Simulation summary

r2SCAN+rVV10 gives a surface Co atom (bonded to 9 Co, and to Cl of the adsorbate; 0.1 Å above the adsorbate-free surface's top heavy atom; one of 3 alike) beside reacted HCl (split into Cl (on Co) and H (on Co)) on bare Co(0001) (coverage 1.19 per nm²) (remark: other products may be lower) a min. Co-Co bond distance of 2.42 Å, a length of the longest cobalt–cobalt bond of 2.55 Å and a Co–Cl bond length to the adsorbate of 2.32 Å.